Computed values

Compound; Symmetry; Functional; Result
cubic BaHgTe; F-43m; PBE; "density 5.93 g cm⁻³; decomposition energy ΔEd (compound minus competing phases) 187 meV/atom; cohesive energy per atom 2.51 eV/atom"
K2HgPdF6; P21/c; r2SCAN; "density 5.11 g cm⁻³; decomposition energy ΔEd (compound minus competing phases) 23 meV/atom; cohesive energy per atom 3.29 eV/atom"
cubic K₂UReO₆; Fm-3m; r2SCAN; "density 7.14 g cm⁻³; cohesive energy per atom 5.69 eV/atom; total density of states (TDOS) at EF 0.25 per eV per atom"
tetragonal K₂TeI₄; P4/mmm; r2SCAN; "density 3.69 g cm⁻³; decomposition energy ΔEd (compound minus competing phases) 39 meV/atom; cohesive energy per atom 2.29 eV/atom"
monoclinic Tl₂SnTe₂; Cm; LDA; density 8.56 g cm⁻³
cubic Sc₃Cu₄Sn₄; P-43m; PBE; "density 5.99 g cm⁻³; decomposition energy ΔEd (compound minus competing phases) 133 meV/atom; cohesive energy per atom 3.87 eV/atom; total density of states (TDOS) at EF 0.38 per eV per atom"
BeGeN2; Pna21; r2SCAN; "density 4.96 g cm⁻³; decomposition energy ΔEd (compound minus competing phases) -161 meV/atom; cohesive energy per atom 5.08 eV/atom"
orthorhombic Bi₂O₂S; Pnma; r2SCAN+D4; "density 9.04 g cm⁻³; decomposition energy ΔEd (compound minus competing phases) -37 meV/atom"